{"compound": "the aqueous equilibrium [CrCl5(H2O)]²⁻ + Cl⁻ ⇌ [CrCl6]³⁻ + H2O", "method": "r²SCAN-D4/SMD//B3LYP-D4 with 12 explicit outer waters", "remark": "the same calculation in ωB97M-V/SMD missed its lab check; the method's mean absolute error on like measurements is 1.9 log units", "decadic logarithm of the complexation constant at 25 °C": -8.0}
{"compound": "the aqueous equilibrium [Mg(H2O)6]²⁺ + C6H5O7³⁻ ⇌ [Mg(C6H5O7)(H2O)3]⁻ + 3 H2O", "system": "ligand, in any protonation state: citrate", "method": "ωB97M-V/SMD//B3LYP-D4 with 12 explicit outer waters", "remark": "this method missed its lab check; the method's mean absolute error on like measurements is 1.8 log units", "decadic logarithm of the complexation constant at 25 °C": 11.2, "ΔrG° at 25 °C [kJ/mol]": -64.2}
{"compound": "[Pt(NH₃)(H₂O)₃]²⁺(aq) + NH₃(aq) ⇌ [Pt(NH₃)₂(H₂O)₂]²⁺(aq) + H₂O", "method": "LC-ωPBE-D3(BJ)/SMD//B3LYP-D4 with no outer waters", "remark": "the same calculation in ωB97M-V/SMD missed its lab check; the method's mean absolute error on like measurements is 8.8 log units", "decadic logarithm of the complexation constant at 25 °C": 16.4}
{"compound": "aqueous complexation reaction [TiF₂(H₂O)₄]⁺ + F⁻ = [TiF₃(H₂O)₃]⁰ + H₂O", "method": "ωB97M-V/SMD//B3LYP-D4 with 12 explicit outer waters", "remark": "this method missed its lab check; the method's mean absolute error on like measurements is 1.8 log units", "decadic logarithm of the complexation constant at 25 °C": 1.2, "ΔrG° at 25 °C [kJ/mol]": -6.6}
{"compound": "ligand substitution in water (C₅H₇NO₄²⁻ + [In(H₂O)₆]³⁺ ⇌ [In(C₅H₇NO₄)(H₂O)₃]⁺ + 3 H₂O)", "system": "ligand, in any protonation state: L-glutamate", "method": "ωB97M-V/SMD//B3LYP-D4 with 12 explicit outer waters plus a DLPNO-CCSD(T) correction found without them", "remark": "the same calculation in ωB97M-V/SMD missed its lab check; the method's mean absolute error on like measurements is 2.3 log units", "decadic logarithm of the complexation constant at 25 °C": 16.4}
{"compound": "the aqueous equilibrium [Ru(H2O)6]³⁺ + CH3O3S⁻ ⇌ [Ru(CH3O3S)(H2O)5]²⁺ + H2O", "system": "ligand, in any protonation state: methanesulfonate", "method": "ωB97M-V/SMD//B3LYP-D4 with no outer waters", "remark": "this method missed its lab check; the method's mean absolute error on like measurements is 8.1 log units", "decadic logarithm of the complexation constant at 25 °C": 6.3, "ΔrG° at 25 °C [kJ/mol]": -35.8}
{"compound": "ligand substitution reaction [Au(NH₃)(H₂O)₃]³⁺ + NH₃ → [Au(NH₃)₂(H₂O)₂]³⁺ + H₂O in water", "method": "ωB97M-V/SMD//B3LYP-D4 with 12 explicit outer waters", "remark": "this method missed its lab check; the method's mean absolute error on like measurements is 1.8 log units; a structure keeps a stray imaginary mode", "decadic logarithm of the complexation constant at 25 °C": 12.6, "ΔrG° at 25 °C [kJ/mol]": -72.0}
{"compound": "the aqueous equilibrium [Ga(NH3)4(H2O)2]³⁺ + NH3 ⇌ [Ga(NH3)5(H2O)]³⁺ + H2O", "method": "ωB97M-V/SMD//B3LYP-D4 with 12 explicit outer waters", "remark": "this method missed its lab check; the method's mean absolute error on like measurements is 1.8 log units", "decadic logarithm of the complexation constant at 25 °C": 3.9, "ΔrG° at 25 °C [kJ/mol]": -22.4}